Task: estimate the r²SCAN+rVV10 with HSE06 band edges result for the BaMg$_{2}$P$_{2}$(10$\bar{1}$1)/SrTa$_{4}$O$_{11}$(11$\bar{2}$2) interface.
Answer: valence band offset ΔE$_{v}$ (positive if lower in SrTa$_{4}$O$_{11}$) 3.46 eV and conduction band offset ΔE$_{c}$ (positive if lower in SrTa$_{4}$O$_{11}$) 0.31 eV

Q: What does r²SCAN+rVV10 with HSE06 band edges give for the AlP(100)/WO$_{3}$(001) interface?
A: The valence band offset ΔE$_{v}$ (positive if lower in WO$_{3}$) is 1.68 eV and the conduction band offset ΔE$_{c}$ (positive if lower in WO$_{3}$) is 2.28 eV.

Task: estimate the r²SCAN+rVV10 with HSE06 band edges result for I41/amd CaCrO4(100) on P-3m1 CaZn2P2(0001).
Answer: valence band offset ΔE$_{v}$ (positive if lower in CaZn$_{2}$P$_{2}$) -3.29 eV and conduction band offset ΔE$_{c}$ (positive if lower in CaZn$_{2}$P$_{2}$) -1.23 eV

Task: estimate the HSE06 result for the CuBr(110)/AlInP$_{2}$(100) [zincblende (110)] interface, fit 3 (remark: this method missed its lab check).
Answer: valence band offset ΔE$_{v}$ (positive if lower in AlInP$_{2}$) -0.50 eV and conduction band offset ΔE$_{c}$ (positive if lower in AlInP$_{2}$) -0.50 eV